Crystal; Space group; Functional; Remark; Magnetization M [μB/atom]
NaCaSn3GeAs4; No. 160; r²SCAN+rVV10; -; 0.00
KGaO2; No. 166; r²SCAN+rVV10; -; 0.00
SrLa6Zr7N14; R-3; r2SCAN; -; 0.00
MgCN2; I-42d; r²SCAN+rVV10; -; 0.00
Nd5NSe4; No. 2; r2SCAN; 4f moments left out; 0.00
Ca4Al2Sb2Se3; No. 166; r²SCANh; -; 0.00
Pd2PtCu4; No. 166; r2SCAN; -; 0.00
NaAgAl2F8; No. 11; HSE06; -; 0.00